We ran GW (G0W0@r2SCAN) on ordered In$_{0.5}$Al$_{0.5}$S (P-1, no. 2) and found that its calculated band gap is 1.11 eV.

We ran PET-OMAD-S (machine-learned potential) on FInMoO$_{4}$ (C2/m, no. 12) (at 3 GPa) and found that its volume is 14.8 Å³/atom.

We ran SevenNet-l3i5 (machine-learned potential) on GeIn$_{2}$MgN$_{4}$ (I-42m, no. 121) and found that its volume is 14.0 Å³/atom.

When Sc6Bi2SbS3 (C2/m) is calculated with DFT-r2SCAN, the volume is 21.7 Å³/atom.

When Al$_{3}$N$_{2}$P (P31m, no. 157) is calculated with vdW-DF3-opt1, the mean electron mass is 0.25 m_e.

We ran DFT-PBEsol on ZrMoSn2S8 (C2/m) and found that its elastic Debye temperature is 268.4 K.

We ran DFT-r2SCAN on ordered Rb$_{1.75}$Li$_{0.25}$O (P-43m, no. 215) and found that its energy of formation is -1.05 eV/atom.

When Au$_{2}$InPdSb (P3m1, no. 156) is calculated with DFT-r2SCAN, the energy of formation is -0.15 eV/atom.

We ran DFT-r2SCAN on ordered Rb$_{1.5}$K$_{0.5}$Po (P-4m2, no. 115) and found that its calculated band gap is 1.84 eV.

When ordered Mg$_{0.5}$Zn$_{0.5}$O (R3m, no. 160) is calculated with DFT-PBEsol (remark: doubtful), the hole mass (harmonic mean over directions) is 0.702 m_e.

We ran PET-OMAD-S (machine-learned potential) on α-PbO2-type magnesium hydride (started as Pbcn) and found that its shear modulus (Hill average) is 30.15 GPa, its Young's modulus (Hill average) is 75.30 GPa, its energy relative to the rutile structure is -0.51 meV/atom, its Poisson's ratio (Hill average) is 0.249, its longitudinal speed of sound in a polycrystal is 7.798 km/s and its transverse speed of sound in a polycrystal is 4.511 km/s.

When KRb₃Ge₂As₄ (Cm, No. 8) is calculated with rSCAN (remark: doubtful: it includes the strain energy of another functional's geometry), the energy of formation is -0.50 eV/atom.

When Al$_{2}$As$_{5}$B$_{2}$Ga (R3m, no. 160) is calculated with CAM-B3LYP, the calculated band gap is 3.65 eV.

When CrB-type vanadium monoboride is calculated with DFT-PBEsol, the electron-phonon coupling constant λ is 0.183 and the electrons' mean free path at 300 K is 15.37 nm.

We ran RPA@r2SCAN on Ir$_{2}$Nb$_{3}$V$_{3}$ (R32, no. 155) and found that its energy of formation is -0.45 eV/atom.

When TiCrNiAl (F-43m) is calculated with DFT-HSE06, the volume is 14.0 Å³/atom.